Within HSE06 on r2SCAN geometries, an extra molybdenum atom in a low-density model of amorphous SiO<sub>2</sub> (charge +1, mean over cells) (remark: not checked against measurements; the glass is a bond-switching model) is found to have a ΔE‡ for 10 Å migration from the lowest-energy site of 0.66 eV.

Within r2SCAN+rVV10 on r2SCAN geometries, an added silver atom in amorphous SiO<sub>2</sub> of normal density made by bond switching (charge +1, mean over cells) (remark: not checked against measurements; the glass is a bond-switching model) is found to have a ΔE‡ for 10 Å migration from the lowest-energy site of 0.63 eV.

Within DD-PBE0 on r2SCAN geometries, Ir dissolved interstitially in a-SiCN:H with 39% H (charge +1, mean over cells) (remark: not checked against measurements; the glass is a bond-switching model; a lower path may be missing; an electronic state is unsure) is found to have a ΔE‡ for 10 Å migration from the lowest-energy site of 3.75 eV.

Ni_i in amorphous Nb<sub>2</sub>O<sub>5</sub> (charge 0, mean over cells) was studied in HSE06 on r2SCAN geometries (remark: not checked against measurements; a learned potential made the glass; charge or spin leaves the guest in some cells; an electronic state is unsure), where its ΔE‡ for 10 Å migration from the lowest-energy site equals 1.14 eV.

Within DD-PBE0 on r2SCAN geometries, an extra Ni atom in amorphous Y2Si2O7 (charge +1, mean over cells) (remark: not checked against measurements; a learned potential made the glass) is found to have a ΔE‡ for 10 Å migration from the lowest-energy site of 1.38 eV.

Ni_i in a-SiOCN:H (11% H) (charge 0, mean over cells) was studied in PBEsol on r2SCAN geometries (remark: not checked against measurements; the glass is a bond-switching model; a lower path may be missing), where its ΔE‡ for 10 Å migration from the lowest-energy site equals 2.43 eV.

Ge_i in amorphous In<sub>2</sub>O<sub>3</sub> (charge +4, mean over cells) was studied in PBEsol on r2SCAN geometries (remark: not checked against measurements; a learned potential made the glass; a lower path may be missing), where its ΔE‡ for 10 Å migration from the lowest-energy site equals 2.81 eV.

Within DFT (r2SCAN), Co_i in amorphous HfAl<sub>2</sub>O<sub>5</sub> (charge 0, mean over cells) (remark: not checked against measurements; a learned potential made the glass; charge or spin leaves the guest in some cells; an electronic state is unsure) is found to have a ΔE‡ for 10 Å migration from the lowest-energy site of 2.38 eV.

K_i in amorphous Ta<sub>3</sub>N<sub>5</sub> (charge +1, mean over cells) was studied in DFT (r2SCAN) (remark: not checked against measurements; a learned potential made the glass; a lower path may be missing; the glass settles at the lowest site, which raises the barrier), where its ΔE‡ for 10 Å migration from the lowest-energy site equals 5.79 eV.

Within DD-PBE0 on r2SCAN geometries, Rh_i in amorphous TiO<sub>2</sub> (charge +1, mean over cells) (remark: not checked against measurements; a learned potential made the glass; an electronic state is unsure) is found to have a ΔE‡ for 10 Å migration from the lowest-energy site of 2.17 eV.

Ni_i in amorphous Ta<sub>2</sub>O<sub>5</sub> (charge +2, mean over cells) was studied in r2SCAN+rVV10 on r2SCAN geometries (remark: not checked against measurements; a learned potential made the glass), where its ΔE‡ for 10 Å migration from the lowest-energy site equals 1.51 eV.

Within HSE06 on r2SCAN geometries, Ru_i in amorphous WO<sub>3</sub> (charge +3, mean over cells) (remark: not checked against measurements; a learned potential made the glass; a lower path may be missing; the glass settles at the lowest site, which raises the barrier) is found to have a ΔE‡ for 10 Å migration from the lowest-energy site of 2.52 eV.

Within HSE06 on r2SCAN geometries, Rh_i in amorphous TiSi<sub>2</sub>O<sub>6</sub> (charge 0, mean over cells) (remark: not checked against measurements; a learned potential made the glass) is found to have a ΔE‡ for 10 Å migration from the lowest-energy site of 1.22 eV.

an interstitial Y atom in organosilicate glass (SiCOH) with CH3:Si = 1:1 (charge +1, mean over cells) was studied in DFT (r2SCAN) (remark: not checked against measurements; the glass is a bond-switching model; a saddle is unconfirmed; a lower path may be missing), where its ΔE‡ for 10 Å migration from the lowest-energy site equals 4.53 eV.

Within PBEsol on r2SCAN geometries, Mo_i in amorphous ZrSiO<sub>4</sub> (charge 0, mean over cells) (remark: not checked against measurements; a learned potential made the glass) is found to have a ΔE‡ for 10 Å migration from the lowest-energy site of 2.59 eV.

Within r2SCAN+rVV10 on r2SCAN geometries, K_i in amorphous HfSiO<sub>4</sub> (charge +1, mean over cells) (remark: not checked against measurements; a learned potential made the glass; a lower path may be missing) is found to have a ΔE‡ for 10 Å migration from the lowest-energy site of 2.74 eV.